1. AlZnCa [C2/m, No. 12], Mg_Zn defect, substitution level 1/12: DFT-PBEsol N(E) within ~0.4 eV of EF 0.488 states/eV per atom